Calculated properties

According to rev-vdW-DF2//r2SCAN+rVV10, the reaction SiH3CH3(g) → SiH2CH3* + H* (dissociative adsorption) at facing atoms of two dimer rows (bare Si and bare Si) on bare silicon (001) wafer surface, 2×1 reconstructed (2.36 nm² cell) (remark: not checked against measurements) has a pre-reaction adsorption energy, negative when bound of -0.55 eV.